1. Si₀.₅Ge₀.₅(100)-(2×1) with its dimer atoms each bearing one Cl, etch step (*Si)SiCl3 + Cl(g) → *Si• + SiCl4(g) (Cl• breaking the last Si-Si back bond; once the site has reacted with 2 Cl2), A = 1.22 nm² per surface cell: r²SCAN+rVV10 (remark: includes the strain of a crowded layer; one random arrangement of the alloy; other bonds change too; without the halogen atom's spin-orbit coupling) zero-point correction to the reaction energy (from the separated reactants to the separated products) 0.02 eV
2. chlorine-passivated (2×1) reconstruction of the silicon (001) surface, outside the reaction site, reaction SiCl2(g) → SiCl2* (addition to dangling bonds; the Si atom bridges the two sites) at the two atoms of one dimer (bare Si and bare Si), lateral cell area of 2.36 nm²: r²SCAN+rVV10 zero-point correction to the reaction energy (from the separated reactants to the product) 0.07 eV